Simulation summary

free-standing (111) slab of polar orthorhombic (Pca21) HfO2 with 3 cation layers, polar along c, 4 O removed from each face per 45 Å² cell and 2 F added per O removed, polarity labels refer to the as-cut slab | r²SCAN+rVV10 (remark: not checked against measurements; the film left that phase as it relaxed, and what it became depends on the search) | effective coordination number in cation layer 1 (counted from the polarization's positive face) 6.7 | effective coordination number in cation layer 2 (counted from the polarization's positive face) 6.5 | effective coordination number in cation layer 3 (counted from the polarization's positive face) 6.3
free-standing (110) slab of polar orthorhombic (Pca21) Hf0.5Zr0.5O2 with 8 cation layers, polarization along the c axis, alternating Hf/Zr layers, coverage of 3 H2O per 37 Å² on each surface | r²SCAN+rVV10 (remark: not checked against measurements) | effective coordination number in cation layer 1 (counted from the surface, mean of both faces) 6.7 | effective coordination number in cation layer 2 (counted from the surface, mean of both faces) 6.6 | effective coordination number in cation layer 3 (counted from the surface, mean of both faces) 6.8 | effective coordination number in cation layer 4 (counted from the surface, mean of both faces) 6.7
t-ZrO2 (110) slab in vacuum (P42/nmc, 6 cation layers), atomic oxygen chemisorbed as peroxide, 2 per side in each 26 Å² surface cell, axes of the 3.6 × 3.6 × 5.2 Å cell | r²SCAN+rVV10 (remark: not checked against measurements) | effective coordination number in cation layer 1 (counted from the surface, mean of both faces) 7.4 | effective coordination number in cation layer 2 (counted from the surface, mean of both faces) 6.6 | effective coordination number in cation layer 3 (counted from the surface, mean of both faces) 6.7